Simulation summary

Zr3HfO8 in I-42m | hybrid DFT (HSE06) | calculated minimum vertical band gap 5.715 eV | median energy of optical excitations 9.890 eV